Calculated properties

compound & space group & method & min. pitch of two adjacent waveguides operating at 450 nm [nm] \\
\hline
PbBi4Mg2Ti3O15 & #1 & MPB, on r²SCAN with the gap of HSE06 & 582 \\
BiNbO4 & #15 & MPB, on r²SCAN with the gap of HSE06 & 480 \\